Computed values

At the r2SCAN+rVV10 level, LaAl$_{3}$Te$_{6}$ (space group P$\bar{1}$) shows a calculated energy gap of 1.48 eV.
According to r2SCAN+rVV10, BPF6 (space group P1) has a ρ$_{calc}$ of 2.31 g/cm3, an energy above the convex hull of competing phases of 21 meV atom⁻¹ and an atomization energy per atom of 4.65 eV/atom.
At the r2SCAN+rVV10 level, half-Heusler LiMgBi (space group F$\bar{4}$3m) shows a calculated derivative of the energy gap with respect to ln V of -4.53 eV, a bandgap shift per unit pressure of 127.1 meV per GPa and a calculated dE_g^dir/d ln V of -4.53 eV.
According to r2SCAN meta-GGA, pyroxene-type BiGaO$_{3}$ has a ρ$_{calc}$ of 7.80 g/cm3, an energy above the convex hull of competing phases of 16 meV atom⁻¹ and an atomization energy per atom of 4.41 eV/atom.
According to r2SCAN+rVV10, the (221) face of ZrOS (space group P2$_{1}$3) has an E$_{surf}$ of 1.16 J/m^2.
At the r2SCAN meta-GGA level, Mg3Be4ON4 (space group R-3m) shows a volume of 7.9 Å3/atom.
At the r2SCAN meta-GGA level, Au3IrOF4 (space group P-1) shows a net magnetization of 0.02 μB/atom.
According to r2SCAN meta-GGA, FeNi$_{2}$ (space group Cmcm) has a ρ$_{calc}$ of 8.72 g/cm3, an energy above the convex hull of competing phases of 55 meV atom⁻¹, an atomization energy per atom of 4.72 eV/atom and a density of states at the Fermi level of 0.53 per eV per atom. In experiments on FeNi2 (awaruite, Pm-3m), the density is 8.1 g/cm³ (natural mineral, specific gravity, minor Co, S and SiO2).